Computed values

crystal  case  functional  remark  electric quadrupole interaction constant C_Q(⁶⁷Zn) [MHz]  EFG tensor asymmetry
amorphous In-Ga-Zn oxide (In:Ga:Zn = 2:1:1)  Zn atom (bonded to 5 O; 2.49 Å from the defect) at interstitial H (charge +1; as a hydroxyl; nearest metals Zn at 2.5 Å, In at 2.5 Å, In at 2.6 Å, Ga at 2.7 Å and In at 3.1 Å)  r2SCAN  such values missed their lab check; a learned potential made the glass  13.7  0.56
amorphous 1:3:2 indium-gallium-zinc oxide  Zn atom (with a share of the trapped electrons; neighbours O at 1.98, 2.02 and 2.10 Å; nearest metal Ga at 2.47 Å; 1.61 Å from the defect) at an O vacancy holding one H (charge -1; as H on metal; the missing O was bonded to 1 Ga and 3 Zn; nearest metals Ga at 1.6 Å, Zn at 1.6 Å, Ga at 2.0 Å, Ga at 3.2 Å and Ga at 3.3 Å)  r2SCAN  such values missed their lab check; a learned potential made the glass; it may ionize in a larger cell; metals trap two of the electrons, and in HSE06 such forms are almost never as stable as charge +1  25.2  0.27